DFT results

Crystal, Symmetry, Functional, Formation energy per atom [eV/atom], experimental value
YFe₂SiC, Cmcm, r²SCAN, -0.45, -
AgSnTeSe4, Imma, r2SCAN+rVV10, -0.14, -
Sr3Pd3Ga2, Cmcm, r²SCAN, -0.67, -
Fe₃GaGe₂, P6/mmm, r²SCAN, -0.08, -
Pd5AuAs, P4/mmm, r²SCAN, -0.26, -
KCe2CuS5, I4/mcm, r²SCAN, -1.69, -
Sc₃N₂S, P3̄m1, r²SCAN, -2.13, -
Y₈IrAu₂, C2/m, r²SCAN, -0.56, -
K₂AcIO₆, Fm3̄m, r²SCAN, -1.84, -
Nb4VGe3, I4/mcm, r²SCAN, -0.55, -
Cs₃YBi₂, Ibam, r2SCAN+rVV10, -0.73, -
ZrP₂, P4/nmm, r²SCAN, -1.05, -
ZnSnTeO₆, P3̄1c, r²SCAN, -1.40, -
Pt2NiIn, I4/mmm, r²SCAN, -0.36, -
NiVO₄, Imma, r2SCAN+U, -1.69, -
Sc₂Pt₅Au, Pbam, r²SCAN, -1.06, -
RbTb2Ag3Te5, Cmcm, r2SCAN+rVV10, -1.04, -
Y2Ir4AlSn3, P-4m2, r²SCAN, -0.65, -
PtAsS, P2₁3, r²SCAN, -0.45, -
Ca₃Co₂Ge₄, C2/m, r²SCAN, -0.50, -
Tl₂UPuBr₈, P2/m, r2SCAN+U, -1.56, -
Na3O(NO2), I4cm, r²SCAN, -1.11, -
Ag₄MgMo₂Te₈O₂₄, P1, r2SCAN+U, -1.25, -
AcScRuO₆, P312, r²SCAN, -2.52, -
BaFe₂H₆, P6/mmm, r²SCAN, -0.26, -
Ca₃Cu₄Sn₄, C2/m, r²SCAN, -0.38, -
K₃PO₄·7H₂O, P2₁, r²SCAN, -1.44, -
NaCaGeO₃(OH), P2₁, r²SCAN, -2.17, -
CaRhF₆, R3̄, r²SCAN, -2.67, -
Fr₂TlCrF₆, Fm3̄m, r2SCAN+U, -2.87, -
NaFeMo₂O₈, C2/c, r2SCAN+U, -1.95, -
TaAl, P2₁/m, r²SCAN, -0.28, TaAl (phase not stated): formation enthalpy -19.2 kcal/mol (298 K)